the gas-phase dissociation AlF3(NHMe2)⁺ (in loosely held pieces) → AlF2(NHMe2)⁺ + F was studied in ωB97M-V//ωB97X-D3(BJ) (remark: not checked against measurements), where its dissociation energy D_0 equals 3.42 eV.
anatase TiO₂ co-doped with 1 Al on Ti and 1 F on O sites per 8 formula units (lowest-energy ordering found, mechanically free, monoclinic Cm, ideal anatase axes chosen so that a ≤ b) was studied in LDA (remark: the same calculation in PBEsol on the r2SCAN+rVV10 structure missed its lab check), where its electronic dielectric constant along a equals 6.07, its relative permittivity at optical frequencies for E ∥ b equals 6.28 and its high-frequency dielectric constant along c equals 5.59.